Calculated properties

| compound | space group | case | measured | method | remark | result |
|---|---|---|---|---|---|---|
| Fe2Pt3Al | Cmmm | (010) surface, 17.5 Å film | - | r2SCAN | doubtful: it includes the strain energy of another functional's geometry | surface energy γ 1.96 J/m^2 |
| rhombohedral Ni3Au2In2 intermetallic | R-3m | (0001) surface, d_slab = 13.3 Å | - | WC | - | calculated E_gap 0.00 eV |
| tetragonal K2FeGeTe4 | I-42m | silver replacing iron (AgFe), on 1 of 4 sublattice sites | - | GAM | - | net spin magnetic moment per cell 13 μB; maximum atom-resolved spin moment 3.423 μB |
| trigonal ScPtGa intermetallic | P31m | mercury replacing gallium (HgGa), on 1 of 9 sublattice sites | - | PBEsol | - | ΔE_sub 0.90 eV |
| MnFe2PtNi2 | P4mm | - | - | PBEsol | not the ground state | near-Fermi-level density of states (DOS, window half-width ≈ 0.4 eV) 0.998 states/eV per atom; spin polarization P close to the Fermi level -26.91 %; maximum atom-resolved spin moment 3.237 μB |
| LaCoPdP2 | P4/nmm | (110) surface, 6.2 Å film | - | PET-OMat-S (machine-learned potential) | - | surface energy γ 1.12 J/m^2 |
| rhombohedral Ta3W3Mo intermetallic | R3m | (11-20) surface, d_slab = 11.3 Å | - | HSEsol | doubtful: it includes the strain energy of another functional's geometry | surface energy γ 3.38 J/m^2 |
| CaIrSn intermetallic | - | (100)-oriented film, approximately 11 Å thick, indexed in the ordered unit cell, with Mg on the outermost Ca sites | - | rMS-RPBEl | - | near-Fermi-level density of states (DOS, window half-width ≈ 0.2 eV) 0.611 states/eV per atom |
| roquesite (copper indium disulfide) | - | - | band gap 1.5 eV (chalcopyrite, 298 K) | HSE12s | - | calculated maximum gap around the Fermi energy 1.424 eV; calculated HOMO-LUMO gap 1.424 eV |
| RuRh4Pt4 | I4/mmm | (100) surface, 4.1 Å film | - | r2SCAN | - | near-Fermi-level density of states (DOS, window half-width ≈ 0.2 eV) 2.032 states/eV per atom |
| monoclinic TiSnPt2S8 (titanium tin platinum sulfide) | P2/m | rhodium replacing platinum (RhPt) (site 1 of 2), on 1 of 4 sublattice sites | - | SOGGA | doubtful: it includes the strain energy of another functional's geometry | ΔE_sub 0.25 eV |
| YAgOSe | R-3m | - | - | SevenNet-l3i5 (machine-learned potential) | without LO-TO splitting | highest Γ-point phonon frequency 465 cm^-1 |